Computed values

Crystal; Case; Method; Remark; Result
initially bare bixbyite Y2O3(111), after adsorbing 4.6 HCl per nm²; removal of one surface atom as YCl3(g), 1.94 nm² cell; r2SCAN+rVV10; "not checked against measurements; a rebuilt layer, which a real surface needn't reach; an upper bound"; ΔE_rem (minimum over sites found, any ligands supplied by the surface) 6.86 eV
gaseous MoO2(OH)⁻; singlet, anion of: hydroxodioxomolybdenum; B2GP-PLYP-D3(BJ)//ωB97X-D3(BJ); -; relative electronic energy of the triplet (singlet = 0) 0.32 eV
thermal ALD of TaSi2 on Si-terminated TaSi2(10-12) from TaI5, then SiCl4, then H2; doses: 10 Pa for 2 s then 100 Pa for 10 s then 100 Pa for 10 s, with 5 s purges; a mean-field microkinetic model on rev-vdW-DF2 (worse than guessing on published processes); "this model missed its lab check; growth from the precursor alone may be false; etching; that may be false, as this functional puts deposition too far uphill"; "net Si growth per cycle at 300 °C -1.2 atoms/nm²; net Ta growth per cycle at 300 °C -0.59 atoms/nm²"
the gas-phase ligand exchange ZrCl4 + SiH(CH3)3 → ZrHCl3 + SiCl(CH3)3; -; PW6B95-D3(BJ)//ωB97X-D3(BJ); "not checked against measurements; the saddle lies below the separated products"; activation enthalpy ΔH‡ at 298 K for the singlet pathway from isolated reactants 84.3 kJ mol⁻¹
a 5-atom Cu cluster on bare wurtzite ZnO(10-10); lowest form found, unreacted with the surface; rev-vdW-DF2; the same calculation in r2SCAN+rVV10 missed its lab check; "energy gain per atom on clustering of isolated adatoms (positive if clustering is favorable) 0.82 eV; binding energy of one atom to the rest of the adsorbed cluster, relative to an isolated adatom (positive if bound) 1.05 eV; formation energy per atom relative to the bulk metal 0.99 eV; Eb/n relative to isolated gas-phase atoms (positive = bound) 2.61 eV; fragmentation energy, N → 3 + 2 atoms, both fragments adsorbed 0.94 eV"
hydrogenated amorphous silicon (a-Si:H) containing 10% hydrogen (H12Si108 supercell); reaction Si-H + HF → Si-F + H2 of one molecule with one Si-H bond, at one representative 1.5 Å bond, attacked Si with bond lengths Si–H 1.50 Å and Si–Si 2.30, 2.30 and 2.36 Å, leaving H bonded to 1 Si; transition-state theory on r2SCAN+rVV10; "not checked against measurements; a learned potential made the glass; some cells of the glass have a lower form; may be several orders of magnitude too high; no tunnelling or back reaction"; log10 per-bond rate (s⁻¹, equilibrated with 1 bar of gas, 25 °C) -14.2
the aqueous cleavage of the Si-N bond of Si(OH)2-NH in the ring Si(OH)2NH(SiH2NH)2 (a cluster model of silicon nitride) by H3PO4; 3 further explicit waters, etchant at 1 mol/L, associative path; ωB97M-V/SMD//B3LYP-D4; this method missed its lab check; "free energy of the third transition state (Si-N bond breaking) with respect to the isolated reactants at 25 °C 21.1 kJ mol⁻¹; ΔG(separated reactants → product complex) at 25 °C -46.4 kJ mol⁻¹"
clean tungsten (110) surface; "reaction Hf(MeCp)2Me(OMe) → C14H19HfO* + H* (by C-H scission; Hf(MeCp)2Me(OMe) = methoxo(methyl)bis(methylcyclopentadienyl)hafnium) at a full inhibitor layer of bis(dimethylamino)dimethylsilane (bound by SiMe2(NMe2)2 → SiC4H12N* + C2H6N*; 1.3 per nm²), cell footprint 1.48 nm²"; optB88-vdW//r2SCAN+rVV10; "not checked against measurements; the inhibitors move aside, over an unknown barrier"; "ΔE‡ relative to the separated reactants 0.47 eV; activation energy from the adsorbed state 1.43 eV; inhibitor-induced shift in transition-state energy (inhibited minus uninhibited surface, each at its best site) 2.70 eV; final-state energy with products adsorbed, relative to reactants at infinite separation -0.44 eV"